| Compound | System | Method | Remark | Result |
|---|---|---|---|---|
| amorphous InGaZnO4 with a low mass density of 5.53 g cm⁻³ | O atom (neighbours Zn at 1.88 Å (which has 3 O), Ga at 1.89 Å (4 O), Zn at 2.07 Å (4 O), Zn at 2.09 Å (4 O); 2.21 Å from the defect) at an O vacancy (charge +2; the missing O was bonded to 2 Ga and 3 Zn; nearest metals Zn at 2.1 Å, Ga at 2.2 Å, Zn at 2.4 Å, Zn at 2.4 Å and Ga at 2.8 Å) | DFT-r2SCAN | such values missed their lab check; a learned potential made the glass; includes a lasting rearrangement of the glass | quadrupole coupling C_Q of ¹⁷O 1.84 MHz; field-gradient asymmetry η 0.79 |
| SiO2(0001) (α-quartz, 9.7 geminal SiOH/nm²) | etch step (*O)SiF3 + COF2(g) → *OCOF + SiF4(g) (COF2 breaking the last Si-O back bond; once the site has reacted with 1 HF), computational cell spanning 1.44 nm² in the surface plane | HSE06-D3(BJ)//r2SCAN+rVV10 | r2SCAN+rVV10 missed its lab check on barriers | activation barrier (from the adsorbed state) 3.04 eV; transition-state energy (relative to the separated reactants) 2.83 eV; reverse barrier (from the adsorbed products) 2.84 eV |
| monoclinic hafnium oxide | H at an interstitial site complexed with a Zr-on-Hf substitution, net magnetization 1 μB (q = 0), 0 μB (q = -1), metastable geometry for q = -1 | DFT-r2SCAN | one charge is never the lowest (negative U); one charge would lose its carrier to a band; such barriers missed their lab check, and real ones can be far lower | classical capture barrier from the configuration-coordinate curves (electron capture at charge 0) 0.18 eV |
| NH2/H-terminated Si(100)-(2×1) (one of each per dimer, all NH2 on the same side of the dimer row) | reaction N-H* + GaMe3 → N-GaMe2* + CH4 (first ligand exchange), calculated in a cell of 1.18 square nanometers | transition-state theory on r2SCAN+rVV10 | this method missed its lab check on barriers | log10 of the rate of crossing the barrier in s⁻¹ (from the gas at 1 Torr, per free site, 100 °C) -2.9; log10 of the rate of crossing the barrier in s⁻¹ (from the gas at 1 Torr, per free site, 200 °C) -2.2; log10 of the rate of crossing the barrier in s⁻¹ (from the gas at 1 Torr, per free site, 300 °C) -1.8; log10 of the rate of crossing the barrier in s⁻¹ (from the gas at 1 Torr, per free site, 400 °C) -1.5; log10 of the rate constant of crossing the barrier in s⁻¹ (from the adsorbed state, 100 °C) -1.5; log10 of the rate constant of crossing the barrier in s⁻¹ (from the adsorbed state, 200 °C) 1.8 |
| pristine Ru(0001) | ordered monolayer of the thiol C4H10S (R-SH → RS* + ½ H2, R = butyl), packing density 4.54 molecules/nm², 2 per supercell | BEEF-vdW on rev-vdW-DF2 geometries | not checked against measurements | reaction energy per molecule (from the uncoated surface and the gas, negative if favourable) -1.89 eV; work function of the uncoated surface 5.23 eV |